Computed values

BEEF-vdW run on BaSr2Lu2O5Te [No. 107] finished: mixing enthalpy with respect to P4/mmm Sr3Lu2O5Te and P4/mmm Ba3Lu2O5Te = -6.279 meV/atom
DFT-PBEsol run on Ba5SrLu4O10Te2 [No. 107] finished: mixing enthalpy with respect to P4/mmm Sr3Lu2O5Te and P4/mmm Ba3Lu2O5Te = -7.774 meV/atom